NbZrCN [P3m1]; PET-OMAD-S (machine-learned potential); B0: 251 GPa
Zr3CN2 [P-3m1], neutral N vacancy (VN), pure-element reservoirs, 24-atom supercell; DFT-PBE; E_form: 3.13 eV
TlBaSiH (11-20) [P3m1], 4.5 Å slab; HSE06@PBE; electron affinity: 3.11 eV
GeSi7 [P-4m2], under -3% of biaxial strain in the (001) plane; DFT-PBE; lattice constant a: 3.780 Å; c-axis length: 11.22 Å
MoTiN2 [P-3m1]; SevenNet-l3i5 (machine-learned potential); B0: 268 GPa
Ge2SbScSe5 [P3m1]; rev-vdW-DF2; volume: 24.1 Å^3/atom
GaAlN2 [P3m1], neutral Al vacancy, 36-atom cell, from the pure elements; PW91 (remark: doubtful: it includes the strain energy of another functional's geometry); E_form: 8.92 eV
HfBaCCl [R3m], neutral Cl vacancy (VCl), simulation box of 28 atoms; DFT-PBE; density of states N(E) averaged over approximately EF ± 0.4 eV: 0.416 states/eV per atom
CoCuO4 [Cmmm]; DFT-PBEsol; density of states N(E) averaged over approximately EF ± 0.4 eV: 0.749 states/eV per atom; spin polarisation of the electronic states near the Fermi level: -16.28 %; largest single-site spin moment (m_max): 0.908 μB
CrPCl [P3m1]; DFT (LDA); volume: 17.2 Å^3/atom
indium monotelluride, film, in (110) orientation,, thickness ≈ 13 Å, Pb substituted for the outermost In; revPBE; E_vac − EF: 3.91 eV
CSi3 (11-20) [P3m1], 10.1 Å slab; r²SCAN+rVV10; density of states N(E) averaged over approximately EF ± 0.2 eV: 0.108 states/eV per atom
ordered Sc0.6In0.4N [Immm]; DFT-PBEsol; volume: 11.8 Å^3/atom
TiBrCl (100) [P4/nmm], 11.0 Å slab; DFT (LDA); nearest-neighbor distance averaged over all atoms: 2.533 Å; slab thickness between the outermost nuclei: 10.25 Å; minimum nearest-neighbour distance: 2.409 Å
SnMg2SiN4 (100) [I-4], 7.1 Å slab; DFT-PBE; nearest-neighbor distance averaged over all atoms: 1.863 Å; slab thickness between the outermost nuclei: 6.429 Å; minimum nearest-neighbour distance: 1.716 Å
TiCuNa2S4 [P-6m2], Ta dopant on a Ti site (TaTi), site fraction 1/4; DFT-PBE (remark: doubtful); density of states N(E) averaged over approximately EF ± 0.4 eV: 0.510 states/eV per atom
AlInZn3O6 [R3m], neutral O self-interstitial (O_i), pure-element reservoirs, 33-atom supercell; DFT (r2SCAN); E_form: 1.85 eV
AgCo (11-20) [P-6m2], 5.3 Å slab; DFT-PBEsol; E_vac − EF: 4.39 eV
TlCu2S2 (101) [I4/mmm], 7.1 Å slab; DFT-PBEsol; E_vac − EF: 5.30 eV
Si2Ge2H, two-dimensional crystal, F-terminated in place of the outermost H; DFT-PBEsol; ionization potential (IP): 6.66 eV
InPd3, film, in (100) orientation,, t_film ≈ 8 Å, surface ∥ parent {110}_tet, Ta replacing the outermost In; DFT-PBEsol; E_vac − EF: 4.78 eV
Nb4As3P [C2]; PET-MAD-S 1.6 (machine-learned potential); isotropic shear modulus μ (Hill approximation): 90.31 GPa; Hill-averaged Young's modulus: 227.9 GPa; Poisson's ratio (Hill): 0.262; isotropic aggregate VP: 6.071 km/s; S-wave velocity of the polycrystalline material: 3.449 km/s; ΘD (elastic): 442.7 K
MoSSe [Cm]; PBE+D3(BJ); lattice constant a: 12.51 Å; b: 3.216 Å; c-axis length: 9.619 Å
Mg16In2Al3Sn3 [P1], far pair; TPSS; density of states N(E) averaged over approximately EF ± 0.4 eV: 0.411 states/eV per atom